DFT results

MgZn4Al [Immm] by DFT (r2SCAN) => unscreened plasma energy of free electrons 9.47 eV, least unscreened plasma energy over polarisations 8.82 eV, lowest plasmon 12.90 eV, plasmonic quality −ε1/ε2 at 633 nm 1.1, sunlight absorbed by an opaque piece 15 %, daylight through a 10 nm film 11 %